Crystal  Space group  Case  Method  Result
LaIn$_3$  I4/mmm  -  mBEEF  DOS near E$_F$ (about ±0.2 eV) 0.687 states/eV per atom; Fermi-surface average of v$_F$ 5.891 10⁵ m/s
Cd$_3$Pt$_4$Li  I4/mmm  -  DFT-HSE06  DOS near E$_F$ (about ±0.2 eV) 0.245 states/eV per atom
ordered BaZn$_2$AlSi$_{0.5}$Ge$_{0.5}$  Amm2  -2.25% [001] uniaxial strain, lateral dimensions fixed  DFT-PBEsol  DOS near E$_F$ (about ±0.2 eV) 0.370 states/eV per atom; strain energy per atom 3.609 meV per atom; longitudinal stress in uniaxial tension (+) or compression (−) -2.492 GPa
TiIrCo$_2$  P4/mmm  -  rMS-RPBEl  DOS near E$_F$ (about ±0.2 eV) 0.881 states/eV per atom; Fermi-surface average of v$_F$ 3.307 10⁵ m/s
Co2ZrGe2  I4/mmm  -0.8% biaxial strain in the (110) plane  DFT-HSE06  DOS near E$_F$ (about ±0.2 eV) 0.324 states/eV per atom; strain energy per atom 2.214 meV per atom; average in-plane normal stress (+ tensile, − compressive) -3.201 GPa
Ca$_2$BiSb$_2$  Immm  -  BEEF-vdW  DOS near E$_F$ (about ±0.2 eV) 0.443 states/eV per atom
LaNiSiN  P4/nmm  -  DFT-HSE06  DOS near E$_F$ (about ±0.2 eV) 0.364 states/eV per atom
Zr$_2$MoAu  Fm-3m  -  DFT-r2SCAN  DOS near E$_F$ (about ±0.2 eV) 0.767 states/eV per atom; Fermi-surface average of v$_F$ 4.249 10⁵ m/s